{"formula": "cubic intermetallic InNiBi", "sg": "F4̄3m", "xc": "PBEsol+DMFT", "largest lasting moment of a d shell in the paramagnet [μB]": 0.050, "largest instantaneous moment of a d shell [μB]": 0.946, "mass enhancement of the quasiparticles": 1.183}
{"formula": "hexagonal MoP", "xc": "PBEsol+DMFT", "largest lasting moment of a d shell in the paramagnet [μB]": 0.077, "largest instantaneous moment of a d shell [μB]": 1.719, "mass enhancement of the quasiparticles": 1.104}
{"formula": "rhombohedral strontium niobium oxide (SrNbO₃)", "sg": "R3̄c", "xc": "PBEsol+DMFT", "largest lasting moment of a d shell in the paramagnet [μB]": 0.166, "largest instantaneous moment of a d shell [μB]": 1.494, "mass enhancement of the quasiparticles": 1.223}
{"formula": "orthorhombic Hf₂Mo₂C₃N", "sg": "Pmmm", "xc": "PBEsol+DMFT", "largest lasting moment of a d shell in the paramagnet [μB]": 0.147, "largest instantaneous moment of a d shell [μB]": 1.735, "mass enhancement of the quasiparticles": 1.126}
{"formula": "cubic intermetallic TaZrMn₄", "sg": "F4̄3m", "xc": "PBEsol+DMFT", "largest lasting moment of a d shell in the paramagnet [μB]": 0.753, "largest instantaneous moment of a d shell [μB]": 2.142, "mass enhancement of the quasiparticles": 1.730}
{"formula": "orthorhombic strontium iron cobalt silicide (SrFeCoSi₂)", "sg": "F222", "xc": "PBEsol+DMFT", "largest lasting moment of a d shell in the paramagnet [μB]": 0.302, "largest instantaneous moment of a d shell [μB]": 1.701, "mass enhancement of the quasiparticles": 1.319}
{"formula": "tetragonal LaRu₂GeSi", "sg": "I4mm", "xc": "PBEsol+DMFT", "largest lasting moment of a d shell in the paramagnet [μB]": 0.052, "largest instantaneous moment of a d shell [μB]": 1.450, "mass enhancement of the quasiparticles": 1.083}
{"formula": "tetragonal intermetallic MgMnCo₂", "sg": "P4/mmm", "case": "biaxially strained by -2.25% in the (001) plane", "xc": "PBEsol+DMFT", "largest lasting moment of a d shell in the paramagnet [μB]": 2.645, "largest instantaneous moment of a d shell [μB]": 3.049}